First-principles data

Crystal & Symmetry & Theory & Result \\
\hline
SrCa3N2Br2 & Pm & r2SCAN & electron occupation of the 2p subshell per nitrogen atom 4.9; VBM-referenced center of mass of the occupied N 2p partial DOS -0.40 eV; electron occupation of the 4p subshell per bromine atom 5.7; VBM-referenced center of mass of the occupied Br 4p partial DOS -3.97 eV \\
YSnTe3 & C2/m & r2SCAN+rVV10 & electron occupation of the 4d subshell per yttrium atom 1.9; electron occupation of the 5s subshell per tin atom 1.8; normalized first moment of the occupied Sn 5s projected density of states about EF -6.46 eV; electron occupation of the 5p subshell per tin atom 2.0; electron occupation of the 5s subshell per tellurium atom 1.8; normalized first moment of the occupied Te 5s projected density of states about EF -11.28 eV \\